{"compound": "orthorhombic GaO4Ta", "space_group": "#30", "method": "r2SCAN meta-GGA", "aa component of the lattice thermal conductivity tensor at 300 K (BTE with r2SCAN force constants) [W m⁻¹ K⁻¹]": 7.45, "κph(300 K) parallel to b from the Peierls–Boltzmann equation at the r²SCAN level [W m⁻¹ K⁻¹]": 7.59, "κL,c(300 K) from DFT (r2SCAN) + phonon BTE [W m⁻¹ K⁻¹]": 5.05, "average lattice thermal conductivity κL at 300 K without isotope scattering (Boltzmann transport equation, r2SCAN) [W m⁻¹ K⁻¹]": 6.72, "four-phonon scattering rate of heat-carrying phonons normalized to their total rate at 300 K (Boltzmann equation, r2SCAN functional) [%]": 4.5, "lattice thermal conductivity along the most conductive direction at 300 K (BTE, r2SCAN) [W m⁻¹ K⁻¹]": 7.59}
{"compound": "Mg3Ge2O5(OH)4", "space_group": "P31m", "method": "r2SCAN meta-GGA", "bulk elastic modulus [GPa]": 57}